an As dangling bond (backed by one Al, one Ga and one In) near the interface of Al2O3 on As-terminated In0.5Ga0.5As(001), 1.1 Å into the In0.5Ga0.5As from interface 1, the upper As-terminated (001) face of In0.5Ga0.5As against Al2O3, total charge 0, reaction: among the atoms of As• + NH3, a step that breaks As-As and N-H and forms As-H and As-N by r2SCAN+rVV10 (remark: one path at one site in one model; not checked against measurements) => E_FS − E_IS 0.71 eV